Calculated properties

LDA predicts that ScTaO4 (space group #14) has a calculated band gap of 2.63 eV.

r²SCAN predicts that Y2In2GaN5 (space group #166) has a reciprocal of the direction-averaged inverse hole effective mass of 0.676 m_0.

r²SCAN+SOC predicts that NaCaLaF6 (space group P3) (-2% biaxial strain in the (0001) plane) has an average volume per atom of 12.9 Å³/atom.

r²SCAN gives RaSr2Se3 (space group P-3m1) (-1% biaxial strain in the (11-20) plane) an out-of-plane strain ε⊥ for the (11-20) orientation of 0.713 %.

GGA-PBEsol gives SrIr2Ge2 (space group I4/mmm) a near-Fermi-level density of states (DOS, window half-width ≈ 0.2 eV) of 0.275 states/eV per atom, a direction-averaged Drude plasma frequency of 4.008 eV, a ħω_p,ab of 3.414 eV, a Drude ħω_p (c-axis component) of 4.988 eV, a directionally averaged resistivity–mean free path product of 20.94 10⁻¹⁶ Ω m² and an in-plane ρ0 × λ (⊥ c) of 26.39 10⁻¹⁶ Ω m².

r²SCAN+rVV10 predicts that TiAu4 (space group I4/m) has a near-Fermi-level density of states (DOS, window half-width ≈ 0.2 eV) of 0.642 states/eV per atom.

r²SCAN+rVV10 gives SrPbCd2O2S2 (space group #156) an average volume per atom of 21.3 Å³/atom.

HISS gives Pb2TiNbO6 (space group #123) ((001) in-plane biaxial strain of -1%) a calculated band gap of 0.00 eV.

GGA-PBEsol gives MgTl2SiTe4 (space group #121) an average volume per atom of 30.1 Å³/atom.

HSE06 gives LiTlCl2 (space group #63) ((010) in-plane biaxial strain of -1.5%) a calculated band gap of 4.12 eV.

LDA gives Rb2NaAgTiS4 (space group #21) (at the lattice parameters of Rb2NaAgTiSe4) a calculated minimum direct band gap of 1.716 eV.

r²SCAN gives NiZnSi (space group #74) an average volume per atom of 13.8 Å³/atom.